DFT results

With r2SCAN+rVV10, we obtain for HgC12N6H8Br2 (No. 2) an elastic constant (C44) of 7.7 GPa, an elastic constant (C55) of 9.7 GPa, an elastic constant (C66) of 5.6 GPa, an elastic constant (C14) of 0.2 GPa, an elastic constant (C15) of -10.8 GPa and an elastic constant (C16) of 4.2 GPa.